LAK on r²SCAN geometries gives an In atom (bonded to 6 O; 3.28 Å from the defect) at interstitial H (charge -1; as H on metal; nearest metals In at 1.9 Å, Zn at 1.9 Å, Zn at 2.5 Å, In at 3.2 Å and In at 3.3 Å) in amorphous InGaZnO₄ quenched at 3 K/ps (remark: such values missed their lab check, which had only other elements; a learned potential made the glass; usually not the lowest form at this charge; includes a lasting rearrangement of the glass) a quadrupole coupling constant C_Q of ¹¹⁵In of -312 MHz.